[r2SCANh] SrAl2SiO3N2 (P212121): calculated direct gap Eg^dir = 5.24 eV, ρ = 3.65 g/cm3, E_hull (compound itself excluded from the hull) = 3 meV atom⁻¹ [expt.: density 3.701 g/cm³ (orthorhombic, calculated from lattice parameters)]